Computed values

crystal & case & method & remark & log10 of the net rate per site in s⁻¹, ignoring competing reactions (150 °C) & log10 of the net rate per site in s⁻¹, ignoring competing reactions (250 °C) & log10 of the net rate per site in s⁻¹, ignoring competing reactions (350 °C) \\
\hline
clean tungsten (110) surface & reaction [S]* + Hf(NMe2)4 → NMe2* + [S]Hf(NMe2)3* (Hf(NMe2)4 = tetrakis(dimethylamido)hafnium) at a full inhibitor layer of benzenethiol (bound by PhSH → C6H5* + S* + ½ H2; 2.0 per nm²), 10 Pa gas pressure, 1.48 nm² cell & transition-state theory on optB88-vdW//r2SCAN+rVV10 & not checked against measurements; an unconfirmed saddle; the product can fall back, so it assumes a further step that takes 1 s; with estimated vibrations & -15.6 & -16.3 & -16.8 \\